| Formula | Symmetry | System | Functional | MLIP ordering energy [meV per atom] |
|---|---|---|---|---|
| orthorhombic MnLiO$_{2}$ | - | pair: Li Mn | a learned potential, in random cells that it relaxed and DFT didn't | 66 |
| NiMn$_{3}$N | P4/mmm | pair: Mn Ni | a learned potential, in random cells that it relaxed and DFT didn't | 107 |
| CuMnCa$_{2}$Si$_{2}$ | P4/nmm | pair: Cu Mn | a learned potential, in random cells that it relaxed and DFT didn't | 1 |
| Li3Mn4O7 | R3 | pair: Li Mn | a learned potential, in random cells that it relaxed and DFT didn't | 18 |
| NiCuO$_{2}$ | I4$_{1}$/amd | pair: Cu Ni | a learned potential, in random cells that it relaxed and DFT didn't | 39 |
| AlCo$_{2}$Si$_{2}$ | P-3m1 | pair: Al Si | a learned potential, in random cells that it relaxed and DFT didn't | -4 |
| InHgPd$_{3}$Mg | P3m1 | pair: Hg In | a learned potential, in random cells that it relaxed and DFT didn't | 2 |
| PdNi | R-3m | pair: Ni Pd | a learned potential, in random cells that it relaxed and DFT didn't | -19 |